Calculated properties

r²SCAN gives Na2ZnSiSe4 (I-42m) an atomic volume of 22.7 Å^3/atom.
r²SCAN gives NaTi12B6N6S6 (P-62m) a volumetric mass density of 4.03 g/cm^3, an energy relative to competing phases of 91 meV atom⁻¹, a cohesive energy of 6.04 eV per atom and a DOS at the Fermi level of 0.23 per eV per atom.
r²SCAN gives CaEr3Co7Si7 (P4/nmm) an atomic volume of 14.9 Å^3/atom.
r²SCAN gives Zr3Al3C5(0001) surface (P6_3/mmc) (remark: on the Al side of (0001), with the saddle 0.41 eV below the gas) a dissociative adsorption barrier of gas-phase NH3 (r2SCAN) of 0.00 eV.